Crystal; Space group; Case; Method; Work function [eV]
Cu3MgPd4(001) slab; P4/mmm; 2 Pd termination above MgCu; r2SCAN meta-GGA; 4.4
NdMnGeH; P4/nmm; (102) surface, ending in MnH over Ge; r2SCAN meta-GGA; 3.5
AsLa2O2PPd2(101) slab; P4mm; La termination above PdO and P; r2SCAN meta-GGA; 2.8
CoPd8(100) slab; I4/mmm; half a plane of CoPd2 termination above 3 Pd; r2SCAN meta-GGA; 4.8